{"compound": "GaNaO2", "space_group": "I-42d", "method": "DFT-r2SCAN", "median energy of the optical transitions [eV]": 10.07}
{"compound": "BiSbSe6Sn2", "space_group": "R3", "method": "HSE06+D3(BJ)", "median energy of the optical transitions [eV]": 3.527}
{"compound": "Hf2PtS8Ti", "space_group": "P2/m", "method": "rev-vdW-DF2", "median energy of the optical transitions [eV]": 2.666}
{"compound": "MgO4S", "space_group": "F-43m", "method": "DFT-HSE06", "median energy of the optical transitions [eV]": 15.14}
{"compound": "AlBiNbO8Ta", "space_group": "P2", "method": "DFT-HSE06", "median energy of the optical transitions [eV]": 8.157}
{"compound": "NaTePO5", "space_group": "P-1", "method": "r2SCAN-L", "median energy of the optical transitions [eV]": 8.471}
{"compound": "Sn4Se3S", "space_group": "Cm", "method": "r2SCAN+rVV10", "median energy of the optical transitions [eV]": 2.713, "energy of mixing from SnSe and SnS in the Cmcm structure [meV/atom]": 0.698}
{"compound": "ordered AlTe0.25Se0.25S0.5", "space_group": "Cm", "method": "rev-vdW-DF2", "median energy of the optical transitions [eV]": 4.926}